At the DFT-PBE level, SnZn2Mg2SiO8 in Imm2 shows a volume of 10.9 Å³ per atom.
At the MACE-MPA-0 (machine-learned potential) level, the (100) facet of ZrHfSi4 in Pmma (slab thickness = 3.7 Å) shows a surface energy of 1.60 J/m².
At the DFT-PBE level, PtCoGeSi in P21 shows a volume of 13.9 Å³ per atom.
At the vdW-DF-cx level, the (010) facet of Ta2O5 in Cmmm (slab thickness = 6.6 Å) (remark: doubtful: it includes the strain energy of another functional's geometry) shows a surface energy of 0.99 J/m².